Simulation summary

freestanding (001)-oriented antipolar Pbca ZrO2 thin film with a thickness of 2 cation layers, hkl relative to a 10.1 Å × 5.3 Å × 5.1 Å cell, unpassivated
functional: HSE06 on r2SCAN+rVV10 geometries
remark: not checked against measurements; the film left that phase as it relaxed, and what it became depends on the search
surface excess energy per unit area relative to the parent crystal, averaged over both sides: 1.020 J/m2
energy difference E − Em (m: bulk monoclinic P21/c phase): 898.7 meV per cation

a free-standing (011) film of 5 cation layers cut from polar orthorhombic (Pmn21) HfO2, indexed on a 3.4 × 5.1 × 3.8 Å cell, at -1.5% biaxial strain, bare, faces named by its polarization as cut
functional: one-shot HSE06 on r2SCAN+rVV10 orbitals and geometries
remark: not checked against measurements; the film left that phase as it relaxed, and what it became depends on the search
surface excess energy per unit area, averaged over both sides and referenced to the equally strained crystal: 0.682 J/m2
total energy referenced to the zero-strain bulk monoclinic phase (space group P21/c): 336.8 meV per cation

unsupported (001) nanosheet comprising 6 cationic layers of t-Hf0.5Zr0.5O2 (P42/nmc), indexed on a 3.6 × 3.6 × 5.2 Å cell, Hf and Zr in alternate planes, in-plane lattice relaxed, with areas as cut, bare
functional: PBEsol on r2SCAN+rVV10 geometries
remark: not checked against measurements; the film left that phase as it relaxed, and what it became depends on the search
surface excess energy per unit area relative to the parent crystal, averaged over both sides: 0.768 J/m2
energy difference E − Em (m: bulk monoclinic P21/c phase): 311.4 meV per cation